First-principles data

| compound | space group | method | remark | bulk modulus B [GPa] | experimental value |
|---|---|---|---|---|---|
| Ni3PdFe | P-1 | EAM (force field) | - | 147 | - |
| IrCo2Ga | F-43m | MACE-MPA-0 (machine-learned potential) | - | 209 | - |
| AgPdZr4 | P4/mmm | DFT-PBEsol | - | 124 | - |
| La3CBi | Pm-3m | DFT-r2SCAN | - | 64 | - |
| NiPd3Pt4Bi8 | P-3m1 | PET-OMat-S (machine-learned potential) | - | 92 | - |
| LuScCl4Br2 | C2 | rev-vdW-DF2 | - | 16 | - |
| Hg3Eu | P63/mmc | DFT-r2SCAN | not the ground state | 43 | - |
| Cs2K2ZnBi2 | R-3m | DFT-r2SCAN | - | 11 | - |
| In2MnZr2S6 | C2/m | DFT-PBEsol | not the ground state | 37 | - |
| InAu2 | I4/mcm | DFT-PBEsol | - | 106 | - |
| Ni8WMo | P2/m | PET-OMat-S (machine-learned potential) | - | 204 | - |
| Cu5Ni3Pt2 | P-6m2 | EAM (force field) | - | 144 | - |
| NaCu3ZrTe2S2 | Cmm2 | DFT-HSE06 | - | 36 | - |
| AuIrSr4 | P4/mmm | PET-OMat-S (machine-learned potential) | - | 31 | - |
| In3Mg2 | R-3m | DFT-PBEsol | - | 45 | - |
| Cu2Mg2Sr3As4 | P-3m1 | DFT-PBEsol | - | 58 | - |
| ScRbPo2 | R-3m | LC-ωPBE | - | 32 | - |
| Ir3Mn | P63/mmc | DFT-r2SCAN | not the ground state | 253 | - |
| Ta6WC7 | C2/m | DFT-PBEsol | - | 351 | - |
| SnNi2O4 | Fd-3m | DFT-PBEsol | - | 185 | - |
| ScY2Mg | P4/mmm | DFT-PBEsol | - | 44 | - |
| PbMg4Ba4Ge3 | I4mm | PET-OMAD-S (machine-learned potential) | - | 31 | - |
| Fe6AlGa2B6 | C2/m | MACE-MPA-0 (machine-learned potential) | - | 192 | - |
| FeMn3B3C | Pm | DFT-r2SCAN | - | 216 | - |
| Nb2TaC3 | P4/nmm | PET-OMAD-S (machine-learned potential) | - | 282 | - |
| InSc2YN4 | C2/m | SevenNet-0 (machine-learned potential) | - | 169 | - |
| In2AlGaSe4 | Pm | DFT-PBEsol | - | 34 | - |
| CoZnTe2O6 | P21/c | MACE-MPA-0 (machine-learned potential) | - | 95 | - |
| Mo3S3SeTe2 | Cm | rVV10 | - | 48 | - |
| SnAg4Au | Amm2 | MACE-MPA-0 (machine-learned potential) | - | 69 | - |
| rutile (titanium dioxide) | - | MACE-MPA-0 (machine-learned potential) | - | 199 | bulk modulus 210 GPa (rutile, 298 K) |
| CoRuScP2 | I-4m2 | DFT-PBEsol | - | 199 | - |